ωB97X-D3(BJ) gives the vapor-phase conversion of NiCl$_2$ into NiH(SiCl$_3$)Cl$_2$ via SiHCl$_3$ oxidative addition (remark: a species has a lower, rearranged form; a species has a lower isomer; a species is a high-lying quintet, not what would really form) an entropy of reaction at 298 K and 1 bar of -105.2 J/(mol K) and a reaction zero-point energy change ΔE$_{ZPE}$ of -13.0 kJ mol⁻¹.